orthorhombic Mg2CdZnS4 (space group Pmn2_1, orthorhombic), temperature: 600, bands: hse06, doping: 21 by Boltzmann transport at a constant relaxation time (r2SCAN's bands fitted to HSE06's, with spin-orbit coupling) -> p-type PF_max (600 K, τ = 10 fs) 33.4 μW/(cm K²), maximum p-type power factor along the best axis at 600 K (τ = 10 fs) 38.6 μW/(cm K²), thermoelectric power factor (PF) anisotropy ratio, best/worst axis, with hole doping optimised for the best axis (T = 600 K) 1.5
cadmium tin phosphide chalcopyrite, temperature: 600, bands: hse06, doping: 21 by Boltzmann transport at a constant relaxation time (r2SCAN's bands fitted to HSE06's, with spin-orbit coupling) -> p-type PF_max (600 K, τ = 10 fs) 37.8 μW/(cm K²), maximum p-type power factor along the best axis at 600 K (τ = 10 fs) 38.1 μW/(cm K²), thermoelectric power factor (PF) anisotropy ratio, best/worst axis, with hole doping optimised for the best axis (T = 600 K) 1.0